DFT results

Ca2Al2O5 (Immm, No. 71), in the Sr2Al2O5 lattice by HSE06 hybrid DFT → calculated band-gap energy 3.70 eV
SrPbLa2CoTe2O12 (R3, No. 146) by GGA-PBEsol (remark: doubtful: the gap is so narrow that the bands may be inverted) → average electron effective mass 6.51 m₀
ZrSeTe (P21/m, No. 11), under an applied pressure of 2 GPa by rev-vdW-DF2 → electronic density of states near the Fermi level (within about 0.2 eV) 0.253 states/eV per atom
CdMg5Te6 (P3m1, No. 156) by PET-OMat-S (machine-learned potential) → elastic stiffness constant C44 7.70 GPa, Poisson's ratio from the Hill-averaged bulk and shear moduli 0.366, longitudinal sound speed in the polycrystalline material 3.329 km/s, transverse elastic wave velocity in the polycrystal 1.531 km/s, Debye temperature derived from elastic moduli 157.2 K
Au6Sn2Bi3Sb (Amm2, No. 38), -0.8% [001] uniaxial strain by vdW-DF2 → electronic density of states near the Fermi level (within about 0.4 eV) 0.438 states/eV per atom
WO3 (P4/nmm, No. 129), shear strain of +1.5% between the [001] and [100] directions by HSE06 hybrid DFT → calculated smallest valence-to-conduction band gap at the same k-point 1.730 eV, E_strain 0.630 meV atom⁻¹, shear stress component 0.943 GPa; vs measured: unstrained WO3 (P21/c): smallest direct gap = 3.5 eV (direct optical gap, photoelectrochemical)
BN (P-6m2, No. 187), +1% [1-100] uniaxial strain by rev-vdW-DF2 (remark: doubtful) → average electron effective mass 0.79 m₀
GaB2N2Sb (Fmm2, No. 42) by r2SCAN+rVV10 → mean atomic volume 13.8 Å3/atom
AuGa (Pnma, No. 62) by PET-MAD-S 1.6 (machine-learned potential) → ΔEf -0.21 eV per atom
Sr3Sc2O6 (I4/mmm, No. 139) by r2SCAN meta-GGA → ΔEf -3.40 eV per atom
Rh4AuSn3 (P4/mmm, No. 123) by GGA-PBEsol → calculated band-gap energy 0.00 eV
W2Co2NiRh (C2, No. 5), (001) in-plane biaxial strain of +1.6% by r2SCAN meta-GGA → electronic density of states near the Fermi level (within about 0.2 eV) 0.958 states/eV per atom, average of the two in-plane principal stresses (tension taken as positive) 8.070 GPa